At the r2SCAN level, interstitial B at the Σ3 (112)[1-10] symmetric tilt grain boundary in CsCl-type NiAl (1.24 solute atoms per nm²) (remark: not checked against measurements) shows a segregation energy from the same sort of site in bulk NiAl (negative if bound) (most stable site) of -1.83 eV.